Calculations on a neutral vacant nitrogen site (next to 3 Y and 3 Zr) in Y2Zr2N3 (space group P-1) (35-atom cell) with HSE06 yield an average DOS within approximately ±0.4 eV of the Fermi level of 0.341 states/eV per atom.